Simulation summary

A Ga atom occupying an Al lattice site next to a S atom occupying a N lattice site in wurtzite AlN (P6_3mc, hexagonal) (charge 0, spin 1/2, about Cs symmetry, nucleus: N with 3 Al at 1.86 to 1.88 Å and 1 Ga at 1.97 Å, 1.97 Å from the atom with the most spin) was studied in hybrid DFT (HSE06), where its smallest-magnitude principal value of the ¹⁴N hyperfine tensor equals 36.3 MHz, its intermediate-magnitude principal value of the ¹⁴N hyperfine tensor equals 36.6 MHz, its ¹⁴N hyperfine A-tensor eigenvalue with the largest absolute value equals 44.6 MHz and its core polarisation term of the ¹⁴N isotropic HFCC equals -1.96 MHz. Within hybrid DFT (HSE06), a C atom occupying a Si lattice site next to a Hf atom occupying a Si lattice site in β-Si3N4 (charge -1, spin 1/2, about Cs symmetry, nucleus: N with 1 C at 1.46 Å and 2 Si at 1.74 to 1.78 Å, 1.46 Å from the atom with the most spin, mean of 2 alike) is found to have a smallest-magnitude principal value of the ¹⁴N hyperfine tensor of -1.65 MHz, an intermediate-magnitude principal value of the ¹⁴N hyperfine tensor of -2.02 MHz, a ¹⁴N hyperfine A-tensor eigenvalue with the largest absolute value of 7.16 MHz and a core polarisation term of the ¹⁴N isotropic HFCC of -1.67 MHz. A Nb atom occupying a Ga lattice site in hexagonal GaN (charge 0, spin 1, about C3v symmetry, nucleus: N with 3 Ga at 1.93 to 1.94 Å and 1 Nb at 2.07 Å, 2.07 Å from the atom with the most spin, mean of 3 alike) was studied in hybrid DFT (HSE06), where its smallest-magnitude principal value of the ¹⁴N hyperfine tensor equals -1.25 MHz, its intermediate-magnitude principal value of the ¹⁴N hyperfine tensor equals -2.89 MHz, its ¹⁴N hyperfine A-tensor eigenvalue with the largest absolute value equals -3.57 MHz and its core polarisation term of the ¹⁴N isotropic HFCC equals -0.06 MHz. Be on B's site next to Be on B's site in h-BN (P63/mmc) (at the measured lattice, charge 0, spin 1, about C1 symmetry, nucleus: N with 1 B at 1.42 Å and 2 Be at 1.59 to 1.60 Å, with the most spin) was studied in hybrid DFT (HSE06), where its smallest-magnitude principal value of the ¹⁴N hyperfine tensor equals -7.21 MHz, its intermediate-magnitude principal value of the ¹⁴N hyperfine tensor equals -7.80 MHz, its ¹⁴N hyperfine A-tensor eigenvalue with the largest absolute value equals 45.2 MHz and its core polarisation term of the ¹⁴N isotropic HFCC equals -17.6 MHz. Within hybrid DFT (HSE06), B on Si's site next to N on O's site in Si2N2O (Cmc21) (charge 0, spin 1, about C1 symmetry, nucleus: N with 3 Si at 1.71 to 1.73 Å, 2.79 Å from the atom with the most spin) is found to have a smallest-magnitude principal value of the ¹⁴N hyperfine tensor of 1.40 MHz, an intermediate-magnitude principal value of the ¹⁴N hyperfine tensor of 1.59 MHz, a ¹⁴N hyperfine A-tensor eigenvalue with the largest absolute value of 4.98 MHz and a core polarisation term of the ¹⁴N isotropic HFCC of -1.04 MHz.